| crystal | system | functional | remark | isotropic ¹⁷O hyperfine coupling [MHz] | principal ¹⁷O hyperfine value (smallest in size) [MHz] | principal ¹⁷O hyperfine value (middle in size) [MHz] | principal ¹⁷O hyperfine value (largest in size) [MHz] |
|---|---|---|---|---|---|---|---|
| amorphous InGaZnO4 (cooled at 3 K/ps) | O atom (neighbours Ga at 1.81 Å (which has 4 O), Zn at 1.97 Å (5 O), In at 2.05 Å (4 O); 3.57 Å from the defect) at an O vacancy holding one H (charge 0; as H on metal; the missing O was bonded to 2 In, 1 Ga and 1 Zn; nearest metals In at 1.6 Å, Ga at 2.3 Å, Zn at 2.3 Å, In at 2.4 Å and Ga at 3.4 Å) | HSE06 on r2SCAN geometries | not checked against measurements; a learned potential made the glass; it may ionize in a larger cell; this form is never the stable one in HSE06 | -54.4 | -42.3 | -42.6 | -78.2 |
| amorphous form of Ga2O3 | O atom (neighbours Ga at 1.87 Å (which has 4 O), Ga at 1.98 Å (5 O), Ga at 2.10 Å (6 O); 3.21 Å from the defect) at an O vacancy (charge +1; the missing O was bonded to 3 Ga; nearest metals Ga at 1.9 Å, Ga at 2.4 Å, Ga at 3.0 Å, Ga at 3.2 Å and Ga at 3.7 Å) | HSE06 on r2SCAN geometries | not checked against measurements; a learned potential made the glass; this form is never the stable one in HSE06 | -52.6 | -44.6 | -44.7 | -68.5 |